Within r2SCAN+rVV10, interstitial As in ZnTe (space group F-43m) is found to have a dNN(As–Zn) at q = +1 of 2.31 Å, a dNN(As–Zn) at q = 0 of 2.34 Å and a dNN(As–Zn) at q = -1 of 2.31 Å.